{"formula": "InGaZnO₄ (amorphous)", "case": "Zn atom (bonded to 5 O; 3.30 Å from the defect) at interstitial H (charge +1; as a hydroxyl; nearest metals Zn at 2.2 Å, In at 2.5 Å, In at 2.6 Å, Ga at 2.6 Å and In at 2.7 Å)", "xc": "r²SCAN", "remark": "not checked against measurements; a learned potential made the glass; without the cell's charged background, about 0.2 eV higher per unit of positive charge; with the core hole its sign may differ", "initial-state chemical shift of the Zn 1s binding energy from its mean in the defect-free film [eV]": 0.02, "ΔE_B(Zn 1s, initial state) with respect to the same site in the defect-free cell [eV]": 0.08}